PBEsol run on monoclinic ordered Cd0.25Zn0.75S (space group #8) finished: avg. NN distance at the S site (4 neighbors) = 2.376 Å